When the initial uptake of bis(ethylcyclopentadienyl)ruthenium after the inhibitor 1-hexyne (100 Pa; a full layer wherever it stays) on pristine Ru(0001) against a methylated amorphous SiO2 model of SiOCH bearing 2.8 Si-CH3 and 1.4 OH groups per nm² (precursor pressure at the surface 10 Pa) is calculated with transition-state theory on optB88-vdW//r2SCAN+rVV10 (no better than guessing on published processes) (remark: r2SCAN+rVV10 missed its lab check on sticking probabilities; first steps on ideal surfaces, not a film's selectivity; one patch of a glass that a learned potential made; the slab may have a lower form; this approach missed its lab check on selectivity; uptake on Ru(0001) is rough; uptake on SiOCH may be too high), the log10 of the uptake selectivity for Ru(0001) over SiOCH (ratio of rates) at 250 °C is -33.0 and the log10 of the uptake selectivity for Ru(0001) over SiOCH (ratio of rates) at 350 °C is -28.5.